Simulation summary

Q: What does MACE-MPA-0 (machine-learned potential) give for GeHfO4 (P-4m2, tetragonal)?
A: The elastic stiffness coefficient c11 is 271.8 GPa, the elastic stiffness coefficient c12 is 268.9 GPa, the elastic stiffness coefficient c13 is 64.12 GPa, the elastic stiffness coefficient c33 is 163.1 GPa and the elastic stiffness coefficient c44 is -302.7 GPa.